Simulation summary

Pd3Cu2In (P-6m2) was studied in PBEsol (remark: without LO-TO splitting), where its top optical phonon equals 237 cm-1.
Within HSE06, LaAuTe (P4/nmm) (remark: without LO-TO splitting) is found to have a top optical phonon of 130 cm-1.
Within r²SCAN+D3(BJ)-ATM, Al4GaP3Se3 (Pmm2) (remark: without LO-TO splitting) is found to have a top optical phonon of 464 cm-1.
Within rev-vdW-DF2, CdI2-type hafnium(IV) selenide (-1.5% [11-20] uniaxial strain) (remark: without LO-TO splitting) is found to have a top optical phonon of 218 cm-1.
YSbV2O8 (I-4m2) was studied in vdW-DF3-opt2 (remark: without LO-TO splitting), where its top optical phonon equals 875 cm-1.
Within HSE06, Mg2NbPd3 (P4/mmm) (ε_biax = +2% in the (100) plane, all other strains zero) (remark: without LO-TO splitting) is found to have a top optical phonon of 266 cm-1.
RuB (P-6m2) was studied in optB88-vdW (remark: without LO-TO splitting), where its top optical phonon equals 519 cm-1.
Within r²SCAN, ordered CsCdBr0.5Cl2.5 (Cm) (using the Cs2Pb2BrCl5 cell parameters) (remark: without LO-TO splitting) is found to have a top optical phonon of 212 cm-1.
Within PET-OMAD-S (machine-learned potential), CaZnAgIn (F-43m) (remark: without LO-TO splitting) is found to have a top optical phonon of 210 cm-1.
Within HSE06, Ni2Cl5F3 (Cm) (remark: not the ground state; doubtful; without LO-TO splitting) is found to have a top optical phonon of 569 cm-1.
Within HSE06, Cs2ZnF5 (P4/mmm) (ε_biax = +2% in the (001) plane, all other strains zero) (remark: without LO-TO splitting) is found to have a top optical phonon of 463 cm-1.
Ga5AlP2As4 (R3) was studied in GAM (remark: without LO-TO splitting), where its top optical phonon equals 377 cm-1.